First-principles data

crystal; symmetry; functional; shortest Pd–neighbor distance in the first coordination shell [Å]; longest Pd–neighbour distance in the first coordination sphere [Å]
Co₅Pd₃; No. 12; PBEsol; 2.510; 2.667
PtPd2Ni3Si3; Pm; PBE; 2.310; 2.980
PdRuCo₈; No. 10; PBEsol; 2.530; 2.583
PdSeS; No. 14; PBEsol; 2.335; 2.428
Pt4Ni4Pd3Si5; Pm; PBEsol; 2.381; 2.982
Co₆Pd; No. 12; PBEsol; 2.514; 2.549
PdNiGeSi; No. 11; PBE; 2.450; 2.863
MnPd; C2/m; PBEsol; 2.648; 2.903
PdNiGe₂; No. 11; PBE; 2.522; 2.962
CoPdSi₂; No. 4; PBEsol; 2.426; 2.855
Pt3PdGeSi3; Pm; PBEsol; 2.429; 2.963
Ti3PdSi4; Pm; r2SCAN; 2.472; 2.893
TiPdSi₂; No. 11; PBEsol; 2.406; 2.763